{"formula": "1T-niobium disulphide", "sg": "P-3m1, No. 164", "case": "free-standing 2D crystal, 2 layers", "xc": "r²SCAN", "work function [eV]": 5.48}
{"formula": "MoPt2-type VNi2", "case": "(001) slab, 3.8 Å film", "xc": "GGA-PBEsol", "work function [eV]": 5.07}
{"formula": "Bi2Sb4Se3Te6", "case": "Sn atom occupying a Sb lattice site (site 1 of 2) in a sheet, 12.5% Sn", "xc": "PBE+D3(BJ)", "work function [eV]": 4.91}
{"formula": "Y2BNBr2", "sg": "Cm, No. 8", "case": "free-standing 2D crystal, 2 layers", "xc": "LDA", "remark": "doubtful", "work function [eV]": 4.95}
{"formula": "Si2CGe", "sg": "P3m1, No. 156", "case": "(11-20) slab, 5.2 Å film", "xc": "LDA", "work function [eV]": 5.07}
{"formula": "BiSbTe4", "sg": "C2/m, No. 12", "case": "(010) slab, 6.9 Å film", "xc": "r²SCAN", "work function [eV]": 4.74}
{"formula": "TiSnS2TeSe", "case": "free-standing 2D crystal", "xc": "GGA-PBE", "remark": "doubtful", "work function [eV]": 5.54}
{"formula": "ordered W0.5Mo0.5Si", "sg": "P-3m1, No. 164", "case": "(10-10) slab, 8.1 Å film", "xc": "r2SCAN+rVV10", "work function [eV]": 4.71}
{"formula": "Sr2CuO4", "sg": "I4/mmm, No. 139", "case": "(001) slab, 6.2 Å film", "xc": "GGA-PBE", "work function [eV]": 3.80}
{"formula": "ordered Ta0.5Nb0.5As0.5P0.5", "sg": "Imm2, No. 44", "case": "(100) slab, 8.4 Å film", "xc": "GGA-PBE", "work function [eV]": 4.80}
{"formula": "PdAu", "sg": "R-3m, No. 166", "case": "(11-20) slab, 9.9 Å film", "xc": "r²SCAN", "work function [eV]": 5.04}
{"formula": "Co", "sg": "Fm-3m", "case": "(111) surface, 8.0 Å film", "xc": "LDA", "work function [eV]": 5.36, "measured": "Co (fcc, Fm-3m): work function = 5 eV"}
{"formula": "MgPtO2", "sg": "R-3m", "case": "(11-20) surface, 5.9 Å film", "xc": "WC", "work function [eV]": 4.56}
{"formula": "PtNiGeSi", "case": "(110)-oriented film, about 7 Å thick ({110} on the underlying tetragonal axes), with Hf for the outermost Ge", "xc": "GGA-PBEsol", "work function [eV]": 3.56}
{"formula": "NbWS4", "case": "sheet", "xc": "GGA-PBE", "work function [eV]": 5.93}
{"formula": "TiSiGe", "sg": "F222, No. 22", "case": "(110) slab, 8.4 Å film", "xc": "optB88-vdW", "work function [eV]": 4.03}